When the neutral phosphorus vacancy (site 1 of 3) in Hf2Co12P7 in P-6 (42-atom cell) is calculated with LDA, the DOS near E_F (about ±0.4 eV) is 0.814 states/eV per atom, the DOS spin polarization near E_F is -17.18 %, the total spin magnetic moment of the cell is 12.05 μ_B and the maximum site-projected spin moment is 0.971 μ_B.
When Fe6PtPdNi4 in P4mm is calculated with PBEsol, the DOS near E_F (about ±0.4 eV) is 0.804 states/eV per atom, the DOS spin polarization near E_F is -43.16 %, the shear modulus (VRH average) is 105.6 GPa, the VRH-averaged elastic modulus E is 272.5 GPa, the elastic constant C11 is 417.4 GPa and the elastic constant C12 is 74.07 GPa.
When CeRu2Ge2 in I4/mmm is calculated with PBEsol, the DOS near E_F (about ±0.4 eV) is 1.603 states/eV per atom, the DOS spin polarization near E_F is 38.58 % and the maximum site-projected spin moment is 0.511 μ_B. When CeRu2Ge2 (I4/mmm) is measured, the ordered moment is 1.98 μB (for Ce).
When TaWMo2N4 in C2 is calculated with HSE06, the DOS near E_F (about ±0.4 eV) is 0.424 states/eV per atom.
We ran PBEsol on Ir4CuAl3 in Fmmm (remark: doubtful) and found that its DOS near E_F (about ±0.4 eV) is 0.403 states/eV per atom.
When HfZr2B6 in P6/mmm is calculated with r²SCAN+D3(BJ)-ATM, the DOS near E_F (about ±0.4 eV) is 0.093 states/eV per atom.
When Mn4Fe3NiGe4 in Imm2 is calculated with r²SCAN, the DOS near E_F (about ±0.4 eV) is 0.478 states/eV per atom, the DOS spin polarization near E_F is -24.72 % and the maximum site-projected spin moment is 3.617 μ_B.
When phosphorus-site bromine (4-fold site) in molybdenum diphosphide in Cmc21 (1 in 24) is calculated with r²SCAN+D3(BJ)+SOC, the DOS near E_F (about ±0.4 eV) is 0.203 states/eV per atom.
When a neutral Ta-on-Nb antisite in HfTa4Nb2C7 in C2/m (28-atom cell) is calculated with r²SCAN+SOC, the DOS near E_F (about ±0.4 eV) is 0.293 states/eV per atom.
We ran r²SCAN on iridium-site iron (site 3 of 3) in Zr2Ir3Ni3 in Pmmm (8.33% Fe) and found that its DOS near E_F (about ±0.4 eV) is 0.554 states/eV per atom, its DOS spin polarization near E_F is -21.59 %, its total spin magnetic moment of the cell is 8.578 μ_B and its maximum site-projected spin moment is 2.796 μ_B.
When a neutral In vacancy in InNiGe in F-43m (24-atom cell) is calculated with BEEF-vdW, the DOS near E_F (about ±0.4 eV) is 0.487 states/eV per atom.
We ran r²SCAN on RhPt2 in I4/mmm and found that its DOS near E_F (about ±0.4 eV) is 1.550 states/eV per atom.
When iron-site aluminum (site 2 of 2) in MnFe6Ga in P-6m2 (1 in 18) is calculated with r²SCAN, the DOS near E_F (about ±0.4 eV) is 0.749 states/eV per atom, the DOS spin polarization near E_F is -48.61 %, the total spin magnetic moment of the cell is 51.86 μ_B and the maximum site-projected spin moment is 3.394 μ_B.
When sulfur-site arsenic (site 7 of 7) in ordered TaWS3.5Se0.5 in Cm (1 in 21) is calculated with HSE06+D3(BJ), the DOS near E_F (about ±0.4 eV) is 0.217 states/eV per atom.
We ran HSE06 on Ni2SnSb in P-6m2 and found that its DOS near E_F (about ±0.4 eV) is 0.374 states/eV per atom.
When Si substituting for C in Ni3ZnC in Pm-3m (1 in 8) is calculated with r²SCAN, the DOS near E_F (about ±0.4 eV) is 0.509 states/eV per atom.
We ran PBEsol on antimony-site bismuth in SrCu2AsSb in P4/nmm (1 in 8) and found that its DOS near E_F (about ±0.4 eV) is 0.339 states/eV per atom.
When S substituting for N in Ti3Ga2N in P4132 (1 in 4) is calculated with LDA, the DOS near E_F (about ±0.4 eV) is 0.654 states/eV per atom.
When CaMg2Cu2 in I4/mmm is calculated with HSE12s, the DOS near E_F (about ±0.4 eV) is 0.396 states/eV per atom.
When a neutral Ga vacancy (3-fold site) in SrGa6 in P4/mmm (28-atom cell) is calculated with HSEsol, the DOS near E_F (about ±0.4 eV) is 0.247 states/eV per atom.
We ran r²SCAN+SOC on germanium-site arsenic in β-molybdenum digermanide in I4/mmm (1 in 18) and found that its DOS near E_F (about ±0.4 eV) is 0.222 states/eV per atom.
When Sr2ZrTaO6 in P-1 is calculated with HSE06, the DOS near E_F (about ±0.4 eV) is 0.197 states/eV per atom.
When a neutral titanium-on-iridium antisite in TiIrP in Pnma (24-atom cell) is calculated with PBEsol, the DOS near E_F (about ±0.4 eV) is 0.530 states/eV per atom.
We ran PBEsol on Ti substituting for Al in Co2AlSi2 in P-3m1 (1 in 6) and found that its DOS near E_F (about ±0.4 eV) is 0.325 states/eV per atom.
When a neutral yttrium-on-molybdenum antisite in Chevrel-phase YMo6S8 (30-atom cell) is calculated with HSE06 (remark: doubtful: the average over energy may be far from the value at the Fermi level itself, and can even change the other way), the DOS near E_F (about ±0.4 eV) is 0.133 states/eV per atom.
When bismuth-site indium in Pd2BiO4 in P-1 (1 in 4) is calculated with r²SCAN, the DOS near E_F (about ±0.4 eV) is 0.198 states/eV per atom.
When titanium-site niobium (site 1 of 3) in Ti10Ga6N in P-31m (1 in 20) is calculated with r²SCAN, the DOS near E_F (about ±0.4 eV) is 0.808 states/eV per atom.
When Ta5B2P in Fmmm is calculated with r²SCAN+SOC, the DOS near E_F (about ±0.4 eV) is 0.188 states/eV per atom.
When germanium-site indium (site 3 of 3) in Ca2NbPt3Ge4 in C222 (1 in 12) is calculated with PBEsol, the DOS near E_F (about ±0.4 eV) is 0.478 states/eV per atom.
When a neutral zirconium self-interstitial in ZrTaSn2Se8 in P2/m (36-atom cell) is calculated with r²SCAN+D3(BJ), the DOS near E_F (about ±0.4 eV) is 0.309 states/eV per atom.
When germanium-site indium in Sc4Ge2O in I4/mmm (1 in 10) is calculated with r²SCAN+SOC, the DOS near E_F (about ±0.4 eV) is 0.741 states/eV per atom.
We ran PBEsol on a neutral Ni vacancy (site 2 of 3) in TiNi7 in P-6m2 (24-atom cell) and found that its DOS near E_F (about ±0.4 eV) is 1.386 states/eV per atom, its DOS spin polarization near E_F is -19.66 %, its total spin magnetic moment of the cell is 3.519 μ_B and its maximum site-projected spin moment is 0.332 μ_B.